Simulation summary

We ran r²SCAN+rVV10 on a V_{In}^{0} center in Ge1 In1 Te1 in R-3m (In-rich) and found that its formation energy is 2.23 eV.
When a V_{N}^{0} center in Ga1 N4 Ti8 in I4/m (N-rich) is calculated with r2SCAN meta-GGA, the formation energy is 4.39 eV.